Computed values

compound & theory & result \\
\hline
AlSb(110)/In$_4$Te$_3$(010) interface & r2SCAN+rVV10 & work of separation 0.485 J/m^2; shortest film–substrate distance 2.66 angstrom; interfacial dipole 0.189 eV \\
I4/mmm In(001) on Cmcm BaPd(010), fit 2 & r2SCAN+rVV10 & work of separation 1.27 J/m^2; shortest film–substrate distance 2.72 angstrom; Φ(In) − Φ(BaPd) 1.91 eV \\